Calculations on bismuth incorporated on the tellurium sublattice in rhombohedral CdAlSbTe [R3m, No. 160] (1 in 7) with DFT-LDA yield a calculated largest gap near EF of 0.595 eV and a calculated highest occupied to lowest unoccupied eigenvalue gap of 0.000 eV. Calculations on triclinic LuGaB2O5N [P1, No. 1] (far pair) with HSE yield a calculated largest gap near EF of 2.986 eV, a calculated highest occupied to lowest unoccupied eigenvalue gap of 2.986 eV, a total spin moment ms of the cell of 2 μ_B, a largest on-site spin moment of 0.508 μ_B and a pair interaction energy E_int (negative values indicate attraction) of -0.017 eV. With GGA-PBEsol, we obtain for the (1 1 0) face of tetragonal Pt4NiAu [P4/mmm, No. 123] (7.8 Å film) a magnetization M of 0.21 μB/atom. Calculations on lead incorporated on the germanium sublattice in monoclinic CaTiGeO5 [C2/c, No. 15] (1 in 4) with SOGGA yield a calculated largest gap near EF of 1.988 eV and a calculated highest occupied to lowest unoccupied eigenvalue gap of 1.988 eV. With r²SCAN, we obtain for a neutral oxygen vacancy defect in double perovskite Ba2LuBiO6 (30-atom cell, from the pure elements) a ΔEf of 2.69 eV. With MACE-MPA-0 (machine-learned potential), we obtain for BaInTeO6 [P312] an isotropic shear modulus μ (Hill approximation) of 20.80 GPa, a Hill-averaged Young's modulus of 56.27 GPa, a C11 of 129.7 GPa, a C12 of 79.86 GPa, a C13 of 34.04 GPa and a C33 of 69.78 GPa. Calculations on the (110) surface of ScAuAgGa [F-43m] (9.2 Å film) with r²SCAN yield a near-Fermi-level density of states (DOS, window half-width ≈ 0.2 eV) of 0.466 states/eV per atom. With r2SCAN+SOC, we obtain for the (0 1 0) face of monoclinic LaY5As6 [C2/m, No. 12] (18.5 Å film) a work function Φ of 3.91 eV. With DFT-LDA, we obtain for the (1 0 0) face of monoclinic Ag2Zn3Ga2 [C2/m, No. 12] (8.6 Å film) a work function Φ of 4.57 eV. With GGA-PBEsol, we obtain for manganese incorporated on the germanium sublattice in tetragonal magnesium germanium diphosphide (MgGeP2) [I-42d, No. 122] (1 in 8) a total spin moment ms of the cell of 3 μ_B and a largest on-site spin moment of 2.469 μ_B. Calculations on a neutral chromium vacancy defect in trigonal CrAlF6 [P-31c, No. 163] (48-atom cell) with r2SCAN+rVV10 yield a total spin moment ms of the cell of 12 μ_B and a largest on-site spin moment of 2.366 μ_B. With GGA-PBEsol, we obtain for the (1 0 0) face of tetragonal CaPd2GeSi [I4mm, No. 107] (6.3 Å film) a surface energy σ of 1.25 J/m^2.